Calculated properties

Mg<sub>2</sub>AlB<sub>6</sub> [#166]
functional: rSCAN
remark: doubtful: it includes the strain energy of another functional's geometry
energy relative to the composition-weighted average of AlB<sub>2</sub> and MgB<sub>2</sub> in their P6/mmm forms: -29.44 meV/atom